Calculated properties

compound & symmetry & system & theory & remark & result \\
\hline
SiO$_{2}$(101) (α-cristobalite, single SiOH: 4.9 nm⁻²) & - & N atom (bonded to 2 C and Al) of intact adsorbed Al(NMe2)3, coverage 0.61 per nm² & r2SCAN on r2SCAN+rVV10 geometries & at best metastable, as a reacted form is lower & Bader charge of N (ground state) -1.49 e; Bader charge of N (with the core hole, counting its charge) -1.29 e; adsorbate's gain of Bader electrons with the core hole (which overstates the charge transfer) 0.10 \\
beta-Si$_{3}$N$_{4}$ & P6$_{3}$/m & nearest-neighbor P$_{\mathrm{Si}}$–C$_{\mathrm{N}}$ pair, charge 0, on the N site with 3 Si at 1.73 to 1.74 Å, atom: N with 1 P at 1.69 Å and 2 Si at 1.76 to 1.78 Å, 1.7 Å from the defect & r²SCAN & - & Bader charge of N (ground state) -2.24 e; change in the Bader charge of N (from the perfect crystal) 0.07 e \\
h-BN & P63/mmc & Al on B's site, at the measured lattice, charge 0, atom: N with 2 B at 1.41 Å and 1 Al at 1.75 Å, 1.7 Å from the defect & r²SCAN & - & Bader charge of N (ground state) -2.25 e; change in the Bader charge of N (from the perfect crystal) -0.03 e \\
O(2×2)/Ru(0001) surface with hcp-site O at 1/4 ML coverage & - & N atom (in C3H9AlN; bonded to 3 C and Al) of reacted AlH3(NMe3) (split into C3H11AlN (on O and Ru) and H (on Ru)), coverage 0.99 per nm² & r2SCAN on r2SCAN+rVV10 geometries & other products may be lower & Bader charge of N (ground state) -1.28 e \\
Cu & Fm-3m & (111) cleavage with N occupying interstitial sites on the fracture plane, 4.52 N per nm² or 1 per 4 primitive cells of the plane, neutral cell, cut between atomic planes 2.06 Å apart, with N in the crystal before cleaving & r²SCAN & - & Bader charge of N -1.19 e; shortest N-Cu distance 1.917 Å; expansion normal to the sheet 0.29 Å \\
monoclinic ZrO2(010) between TiN(001) electrodes & - & N atom (bonded to 5 Ti at 2.12 to 2.27 Å and 1 Zr at 2.27 Å; in the electrode's outer plane) in a stack & r²SCAN & one small model of the interface; the stack has a lower, rebuilt form; the stack's own moments are left out & Bader charge of N (ground state) -1.83 e \\
C & Fd-3m & nitrogen on a carbon site at a coherent twin boundary (CTB) on (111), charge 0, with its carrier, as in a heavily doped crystal & r²SCAN & - & Bader charge of N (on the site nearest the fault plane) -1.01 e; distance from N to its nearest atom (on the site nearest the fault plane) 1.473 Å; Bader charge of N (far from the fault) -1.01 e; distance from N to its nearest atom (far from the fault) 1.472 Å; relaxation volume (far from the fault) 1.6 Å³ \\
Mo(110) surface with a 1/2 ML (2×1) oxygen overlayer in threefold sites & - & N atom (in C6H16NSi; bonded to 2 C and Si) of reacted SiH3(NiPr2) (split into C6H16NSi (on O) and H (on Mo)), coverage 0.89 per nm² & r2SCAN on r2SCAN+rVV10 geometries & other products may be lower & Bader charge of N (ground state) -1.56 e \\
bare TiSi$_{2}$ (001) substrate (C54 phase) & - & N atom (bonded to N, and to Si and 2 Ti of the surface; one of 2 alike) of intact adsorbed N2, coverage 0.64 per nm² & r2SCAN on r2SCAN+rVV10 geometries & the thin slab distorts; the surface is metastable, as it has a lower form; a bond of the surface opens & Bader charge of N (ground state) -1.28 e; Bader charge of N (with the core hole, counting its charge) -1.14 e; adsorbate's gain of Bader electrons with the core hole (which overstates the charge transfer) 0.71 \\
CdS & P6$_{3}$mc & N solute atom at an S lattice site near the I2 SF on (0001), charge -1 & r²SCAN & - & Bader charge of N (on the site nearest the fault plane) -1.35 e; distance from N to its nearest atom (on the site nearest the fault plane) 2.163 Å; Bader charge of N (far from the fault) -1.36 e; distance from N to its nearest atom (far from the fault) 2.163 Å \\
excess nitrogen atom in a-Ti$_{42}$Si$_{8}$N$_{50}$ & - & in one cell, at the highest saddle of the easiest endless path, with nearby atoms Ti 1.89, Ti 1.99, Si 2.21 Å away & r²SCAN & a learned potential made the glass & Bader charge of N -1.52 e; rough partial volume of N 2.7 Å³; largest displacement of a host atom (one of N) 2.98 Å \\
clean (100) surface of TiN & - & N atom (in N2; bonded to N, and to Ti of the surface) of reacted N2O (split into N2 (on Ti) and O (on Ti)), coverage 0.86 per nm² & r2SCAN on r2SCAN+rVV10 geometries & other products may be lower & Bader charge of N (ground state) -0.37 e; Bader charge of N (with the core hole, counting its charge) -0.82 e; adsorbate's gain of Bader electrons with the core hole (which overstates the charge transfer) 1.04 \\
Si(100)-(2×1) with one NH$_{2}$ and one H coadsorbed on each dimer in a non-alternating arrangement along the row & - & surface N atom (bonded to 2 H and Si, and to Si of the adsorbate; donating an H bond to N; 0.1 Å below the adsorbate-free surface's top heavy atom) beside intact adsorbed SiHCl3, coverage 0.85 per nm² & r2SCAN on r2SCAN+rVV10 geometries & - & Bader charge of N (ground state) -1.69 e; Bader charge of N (with the core hole, counting its charge) -1.47 e \\
Ir(111) slab with a p(2×2) array of O adatoms in threefold fcc positions (¼ monolayer) & - & N atom (bonded to 2 C and Ta; N-C 1.45 to 1.46 Å, N-Ta 2.04 Å; one of 2 alike) of intact adsorbed Ta(NMe2)5, coverage 0.98 per nm² & r2SCAN on r2SCAN+rVV10 geometries & at best metastable, as a reacted form is lower & Bader charge of N (ground state) -1.26 e \\
excess nitrogen atom in a-Ti$_{37}$Al$_{27}$C$_{36}$ & - & in one cell, at the most stable site, with nearby atoms Al 1.92, Al 1.93, Ti 2.13, Ti 2.15, Ti 2.20 Å away & r²SCAN & a learned potential made the glass & Bader charge of N -2.09 e; rough partial volume of N 4.3 Å³; largest displacement of a host atom (one of Al) 0.45 Å \\
Hf & P63/mmc & N trapped at a vacancy, N next to 5 Hf & r²SCAN & - & Bader charge of N -1.82 e; Bader volume of N 13.0 Å³ \\
wurtzite ZnO & - & nearest-neighbor Si$_{\mathrm{Zn}}$–N$_{\mathrm{O}}$ pair, charge +1, atom: N with 1 Si at 1.69 Å and 3 Zn at 1.99 Å, part of the defect & r²SCAN & - & Bader charge of N (ground state) -1.86 e \\
TiN(001)/a-Al$_{2}$O$_{3}$/TiN(001) (+5.2 O/nm²) & - & N atom (bonded to 5 Ti at 2.09 to 2.26 Å and 1 Al at 2.11 Å; in the electrode's outer plane) in a stack & r²SCAN & one small model of the interface; the stack has a lower, rebuilt form & Bader charge of N (ground state) -1.83 e \\
4H-SiC & - & nearest-neighbor N$_{\mathrm{i}}$–N$_{\mathrm{i}}$ pair, 4H polytype, charge 0, on the C site with 4 Si at 1.89 Å, atom: N with 2 C at 1.46 to 1.53 Å and 1 Si at 1.65 Å, part of the defect & r²SCAN & - & Bader charge of N (ground state) -1.54 e \\
wurtzite AlN & - & Ga$_{\mathrm{Al}}$, charge 0, atom: N with 3 Al at 1.88 to 1.89 Å and 1 Ga at 1.94 Å, 1.9 Å from the defect & r²SCAN & - & Bader charge of N (ground state) -2.21 e; change in the Bader charge of N (from the perfect crystal) 0.20 e \\
CoSi$_{2}$(111) without adsorbates, its outer trilayer consisting of one Co plane between two Si planes & - & N atom (bonded to 2 C and Ti) of intact adsorbed Ti(NMe2)4, coverage 0.91 per nm² & r2SCAN on r2SCAN+rVV10 geometries & the hole is probably overscreened in this small cell & Bader charge of N (with the core hole, counting its charge) -1.16 e; adsorbate's gain of Bader electrons with the core hole (which overstates the charge transfer) 0.76 \\
Pd$_{2}$Si & P-62m & N$_{\mathrm{i}}$ diffusion, at the highest saddle for diffusion in three dimensions, N next to 2 Si and 3 Pd & r²SCAN & - & Bader charge of N -1.74 e; Bader volume of N 10.4 Å³ \\
RhSi & Pnma & N trapped at a vacancy of Rh, N next to 3 Si and 1 Rh & r²SCAN & - & Bader charge of N -2.13 e; Bader volume of N 12.8 Å³ \\
hexagonal GaN & - & nearest-neighbor N$_{\mathrm{i}}$–Ge$_{\mathrm{Ga}}$ pair, charge 0, atom: N with 1 N at 1.43 Å and 2 Ga at 1.84 Å, part of the defect & r²SCAN & - & Bader charge of N (ground state) -1.11 e; change in the Bader charge of N (from the perfect crystal) 0.50 e \\
bare RuAl(110) & - & N atom (bonded to 2 C and Sn, and to Ru of the surface; one of 2 alike) of intact adsorbed Sn(NMe2)4, coverage 1.00 per nm² & r2SCAN on r2SCAN+rVV10 geometries & partly dissociated, with a bond stretched by over 18%; at best metastable, as a reacted form is lower & Bader charge of N (ground state) -1.17 e; Bader charge of N (with the core hole, counting its charge) -1.18 e; adsorbate's gain of Bader electrons with the core hole (which overstates the charge transfer) 0.73 \\
gaseous tetrakis(ethylmethylamido)titanium (Ti(NEtMe)4) & - & N atom (bonded to 2 C and Ti; one of 4 alike), isolated molecule & r2SCAN on r2SCAN+rVV10 geometries & - & Bader charge of N (ground state) -1.25 e; Bader charge of N (with the core hole, counting its charge) -1.19 e; range of the initial-state N 1s shifts over the like atoms (highest less lowest) 0.15 eV \\
F-terminated amorphous Al$_{2}$O$_{3}$ (7.2 F nm⁻²) & - & N atom (bonded to 2 C and Si, and to Al of the surface) of intact adsorbed SiH(NMe2)3, coverage 0.90 per nm² & r2SCAN on r2SCAN+rVV10 geometries & one small patch, and a learned potential made the glass; the surface is metastable, as it has a lower form & Bader charge of N (ground state) -1.57 e; Bader charge of N (with the core hole, counting its charge) -1.36 e; adsorbate's gain of Bader electrons with the core hole (which overstates the charge transfer) 0.11 \\
amorphous InGaZnO$_{4}$ surface at a coverage of 6.9 OH per nm² & - & N atom (in H8NSi3; bonded to 3 Si) of reacted trisilylamine (split into H8NSi3 (on O) and H (on Ga)), coverage 0.86 per nm² & r2SCAN on r2SCAN+rVV10 geometries & one small patch, and a learned potential made the glass; the surface is metastable, as it has a lower form; other products may be lower & Bader charge of N (ground state) -2.31 e; Bader charge of N (with the core hole, counting its charge) -1.73 e; adsorbate's gain of Bader electrons with the core hole (which overstates the charge transfer) 0.12 \\
HfO$_{2}$(-111) (monoclinic, hydroxylated, 2.3 terminal OH nm⁻² + 2.3 bridging OH nm⁻²) & - & N atom (in C6H18HfN3; bonded to 2 C and Hf) of the adsorbed product of the step O-H* + HfCp(NMe2)3 → O-Hf(NMe2)3* + CpH, coverage 0.76 per nm² & r2SCAN on r2SCAN+rVV10 geometries & the product may have lower forms & Bader charge of N (ground state) -1.30 e; Bader charge of N (with the core hole, counting its charge) -1.20 e; adsorbate's gain of Bader electrons with the core hole (which overstates the charge transfer) 0.20 \\
Rh(111) (clean surface) & - & N atom (bonded to 3 C, and to Rh of the surface) of intact adsorbed NMe3, coverage 1.01 per nm² & r2SCAN on r2SCAN+rVV10 geometries & - & Bader charge of N (ground state) -1.07 e; Bader charge of N (with the core hole, counting its charge) -1.11 e; adsorbate's gain of Bader electrons with the core hole (which overstates the charge transfer) 0.43 \\
clean NiSi(010) (Pnma setting, b the shortest axis) & - & N atom (bonded to 2 C and Si, and to Si of the surface) of intact adsorbed SiH2(NMe2)2, coverage 0.89 per nm² & r2SCAN on r2SCAN+rVV10 geometries & the thin slab distorts; the surface is metastable, as it has a lower form & Bader charge of N (ground state) -1.61 e; Bader charge of N (with the core hole, counting its charge) -1.40 e; adsorbate's gain of Bader electrons with the core hole (which overstates the charge transfer) 0.51 \\
bare monoclinic-phase ZrO$_{2}$ (-111) substrate & - & N atom (in C6H18HfN3; bonded to 2 C and Hf) of the adsorbed product of the step Hf(NMe2)4 → Hf(NMe2)3* + NMe2*, coverage 0.75 per nm² & r2SCAN on r2SCAN+rVV10 geometries & the product may have lower forms & Bader charge of N (ground state) -1.30 e; Bader charge of N (with the core hole, counting its charge) -1.20 e; adsorbate's gain of Bader electrons with the core hole (which overstates the charge transfer) 0.24 \\